Calculated properties

r2SCAN on HSE06 geometries run on cubic Y2O3, calcium on the yttrium site complexed with hafnium on the yttrium site, charge -1, spin 1/2, on the Y site with 6 O at a mean 2.28 Å and the Y site with 6 O at a mean 2.28 Å, about C1 symmetry, nucleus: Y with 6 O at 2.24 to 2.38 Å, 3.79 Å from the atom with the most spin (remark: hardly checked against measurements for such a metal; the orbital term is left out, and may be large; the isotropic part lacks core polarization) finished: isotropic hyperfine constant a of yttrium-89 = -18.1 MHz, A_dip(⁸⁹Y) (A∥ = A_iso + 2A_dip) = -2.78 MHz
PBEsol on HSE06 geometries run on wurtzite AlN in P63mc, yttrium on the aluminum site complexed with yttrium on the aluminum site, charge -1, spin 1/2, about Cs symmetry, nucleus: Y with 5 N at 2.15 to 3.03 Å, part of the defect and with the most spin, mean of 2 alike (remark: hardly checked against measurements for such a metal; the orbital term is left out, and may be large; the isotropic part lacks core polarization) finished: isotropic hyperfine constant a of yttrium-89 = -43.6 MHz, A_dip(⁸⁹Y) (A∥ = A_iso + 2A_dip) = -8.55 MHz